WMo3S6Se2 [P3m1], neutral W-on-Mo antisite (site 2 of 3), 36-atom cell by PBE+D3(BJ) -> average outward displacement of the defect's nearest neighbors 0.003 angstrom, largest atomic shift in the host crystal 0.004 angstrom
GaVC2 [R3m, no. 160], neutral vanadium antisite on the gallium site, 28-atom cell by PBEsol -> average outward displacement of the defect's nearest neighbors -0.097 angstrom, largest atomic shift in the host crystal 0.111 angstrom
YbC6 [P63/mmc, no. 194], neutral ytterbium vacancy (V_Yb), 56-atom cell by PBEsol -> average outward displacement of the defect's nearest neighbors 0.003 angstrom, largest atomic shift in the host crystal 0.138 angstrom
SrPtAs [P63/mmc, no. 194], neutral platinum vacancy (V_Pt), 24-atom cell by r2SCAN -> average outward displacement of the defect's nearest neighbors 0.068 angstrom, largest atomic shift in the host crystal 0.068 angstrom
Ga2PAs [Cm], neutral As vacancy (site 2 of 2), 32-atom cell by r2SCAN -> average outward displacement of the defect's nearest neighbors -0.179 angstrom, largest atomic shift in the host crystal 0.546 angstrom
CdInAlO4 [R3m, no. 160], neutral indium vacancy (V_In), 28-atom cell by PBE -> average outward displacement of the defect's nearest neighbors 0.212 angstrom, largest atomic shift in the host crystal 0.289 angstrom
TiNbSi4 [Amm2, no. 38], neutral niobium antisite on the silicon site (Nb_Si) (site 4 of 4), 30-atom cell by PBEsol -> average outward displacement of the defect's nearest neighbors 0.072 angstrom, largest atomic shift in the host crystal 0.165 angstrom
LaAl2Pb2 [P-3m1, no. 164], neutral aluminum vacancy (V_Al), 30-atom cell by PBE -> average outward displacement of the defect's nearest neighbors -0.015 angstrom, largest atomic shift in the host crystal 0.418 angstrom
BiSb3Se3Te3 [P1, no. 1], neutral antimony vacancy (V_Sb) (next to 4 Se and 2 Te), 30-atom cell by r2SCAN+D3(BJ) -> average outward displacement of the defect's nearest neighbors 0.099 angstrom, largest atomic shift in the host crystal 0.558 angstrom
GeSi2N4 [Cc, no. 9], neutral nitrogen vacancy (V_N) (site 3 of 4), 28-atom cell by PBE -> average outward displacement of the defect's nearest neighbors -0.023 angstrom, largest atomic shift in the host crystal 0.158 angstrom
Hf3InN4 [Pm-3m, no. 221], neutral hafnium antisite on the indium site (Hf_In), 32-atom cell by PBE -> average outward displacement of the defect's nearest neighbors -0.022 angstrom, largest atomic shift in the host crystal 0.054 angstrom
Hf3TiS4Se4 [P3m1, no. 156], neutral selenium vacancy (V_Se) (site 3 of 4), 48-atom cell by PBE+D3(BJ) -> average outward displacement of the defect's nearest neighbors 0.248 angstrom, largest atomic shift in the host crystal 0.268 angstrom
CaBe2Ge2 [P4/nmm, no. 129], neutral germanium antisite on the beryllium site (Ge_Be) (5-fold site), 30-atom cell by PBE -> average outward displacement of the defect's nearest neighbors 0.168 angstrom, largest atomic shift in the host crystal 0.230 angstrom
YNbSi4 [Amm2, no. 38], neutral silicon antisite on the niobium site (Si_Nb), 30-atom cell by PBE -> average outward displacement of the defect's nearest neighbors -0.020 angstrom, largest atomic shift in the host crystal 0.218 angstrom
Ge2Sn [P-3m1, no. 164], neutral germanium vacancy (V_Ge) (next to 4 Ge), 24-atom cell by PBE -> average outward displacement of the defect's nearest neighbors -0.373 angstrom, largest atomic shift in the host crystal 0.644 angstrom
TiCoNiSi6 [P3m1], neutral Ni-on-Co antisite, 36-atom cell by PBEsol -> average outward displacement of the defect's nearest neighbors 0.025 angstrom, largest atomic shift in the host crystal 0.030 angstrom